{"compound": "hydroxylated (-111) facet of m-HfO2 bearing 2.3 terminal and 2.3 bridging OH groups plus 2.3 adsorbed H2O per nm²", "system": "surface O atom (bonded to 3 Hf, and to Ru of the adsorbate; 1.4 Å below the adsorbate-free surface's top heavy atom) beside intact adsorbed RuO4, adsorbed at an areal density of 0.76/nm²", "method": "r2SCAN on r2SCAN+rVV10 geometries", "remark": "a bond of the surface opens", "O Bader charge (ground state) [e]": -1.24, "atoms-in-molecules (AIM) charge on O with the core vacancy present and its charge counted [e]": -0.80}
{"compound": "bare Ti(0001)", "system": "O atom (bonded to 3 Ti of the surface) of reacted acetylacetone (enol) (split into C5H7O (on Ti), O (on Ti) and H (on Ti)), coverage 0.84 per nm²", "method": "r2SCAN on r2SCAN+rVV10 geometries", "remark": "other products may be lower", "O Bader charge (ground state) [e]": -1.25, "atoms-in-molecules (AIM) charge on O with the core vacancy present and its charge counted [e]": -0.82, "number of electrons gained by the adsorbate on core-hole formation from Bader analysis, which overestimates the charge transfer": 0.61}
{"compound": "hexagonal La2O3", "space_group": "P-3m1", "system": "Ge on La's site, charge -3", "method": "DFT (r2SCAN)", "q_Bader(O) for one atom 2.2 Å from the defect center [e]": -1.37, "q_Bader(O) for one atom 2.4 Å from the defect center [e]": -1.40, "q_Bader(O) for one atom 2.7 Å from the defect center [e]": -1.34, "q_Bader(O) for one atom 3.0 Å from the defect center [e]": -1.34, "q_Bader(O) for one atom 3.3 Å from the defect center [e]": -1.42, "avg. Bader charge (2 O sites, 3.4 Å from defect center) [e]": -1.40}
{"compound": "hydroxylated w-ZnO(10-10), 3.0 OH_t + 3.0 OH_b + 3.0 H2O per nm²", "system": "surface O atom (bonded to 3 Zn, and to Al of the adsorbate; 1.5 Å below the adsorbate-free surface's top heavy atom) beside the adsorbed product of the step O-H* + AlCl3 → O-AlCl2* + HCl, adsorbed at an areal density of 0.75/nm²", "method": "r2SCAN on r2SCAN+rVV10 geometries", "remark": "the product may have lower forms", "O Bader charge (ground state) [e]": -1.43, "atoms-in-molecules (AIM) charge on O with the core vacancy present and its charge counted [e]": -0.88}